Formula & Space group & Theory & Remark & Bulk modulus [GPa] \\
\hline
Ag3PdAu2Sn8 & Pm & PET-MAD-S 1.6 (machine-learned potential) & - & 67 \\
PtNb2Te6 & C2/m & r2SCAN+rVV10 & - & 33 \\
Ce4CuPt3In2 & Amm2 & PET-OMat-S (machine-learned potential) & - & 85 \\
ordered Hf3Zr0.5Ti0.5N & Fm-3m & PBEsol & - & 157 \\
ordered Mg0.25Hg0.25Zn0.5Se0.5S0.5 & Cm & PBEsol & - & 60 \\
Sr4ZnIn & P4/mmm & PBEsol & - & 20 \\
Sc4Bi2O & I4/mmm & r²SCAN & doubtful: it relaxed to a cell whose proportions differ from the given one's by over 8% & 80 \\
K2RbAg3O6 & P2/m & PBEsol & - & 50 \\